Simulation summary

GeSSe (space group P3m1) by r2SCAN+D3(BJ) (remark: doubtful) -> harmonic mean of the directional hole effective masses 0.530 m_e
Ge1 O7 Sc1 Si1 Y1 (space group #1) by DFT-PBE (remark: doubtful) -> harmonic mean of the directional hole effective masses 2.493 m_e
ordered SnS₀.₇₅Se₁.₂₅ (space group #6) by PBE+D3(BJ) -> harmonic mean of the directional hole effective masses 0.726 m_e
Al5In3Ga2As10 (space group Pm) by DFT (r2SCAN) -> harmonic mean of the directional hole effective masses 0.192 m_e, formation energy referenced to the Cm phases of In₄GaAs₅ and Al₄GaAs₅ 7.353 meV/atom
ordered Mg₀.₇₅Zn₀.₂₅Ge₀.₅Si₀.₅N₂ (space group #1) by DFT (LDA) -> harmonic mean of the directional hole effective masses 1.407 m_e, formation energy referenced to the P21 phases of Zn₂GeSiN₄ and Mg₂GeSiN₄ -2.561 meV/atom
O4 Sc1 Ta1 (space group #119) by DFT (r2SCAN) (remark: doubtful) -> harmonic mean of the directional hole effective masses 1.847 m_e
Al1 Ga1 In1 O6 Sc1 (space group #146) by DFT-PBE -> harmonic mean of the directional hole effective masses 1.645 m_e
Ca1 O3 Ti1 (space group #148) by PBEsol+U (remark: doubtful) -> harmonic mean of the directional hole effective masses 1.849 m_e
monoclinic GeP by r2SCAN+D3(BJ) -> harmonic mean of the directional hole effective masses 0.339 m_e
B2CSe (space group R3m) by DFT-PBE -> harmonic mean of the directional hole effective masses 0.360 m_e
As2 Ga6 P3 Sb1 (space group #6) by DFT (LDA) (remark: doubtful: the gap is so narrow that the bands may be inverted) -> harmonic mean of the directional hole effective masses 0.097 m_e
ordered In₀.₁₂₅Ga₀.₆₂₅Al₀.₂₅P (space group #82) by DFT-PBE -> harmonic mean of the directional hole effective masses 0.233 m_e, formation energy referenced to the I4̄2m phases of In₃AlP₄ and Ga₃AlP₄ 7.480 meV/atom